Ti₄P₅ (titanium phosphide) in I4/m, tetragonal
functional: MS-B86bl
formation energy from the elements: -0.90 eV atom⁻¹

Ru₂RhAl₃ intermetallic in P3̄m1, trigonal
functional: HSE12s
DOS near E_F (about ±0.4 eV): 0.283 states/eV per atom